DFT results

formula	symmetry	method	mean atomic volume [Å³/atom]
InAl4N4As	I-4	DFT (PBEsol)	13.3
Cs3RbCd2Sn2Te8	P222	DFT (PBEsol)	37.2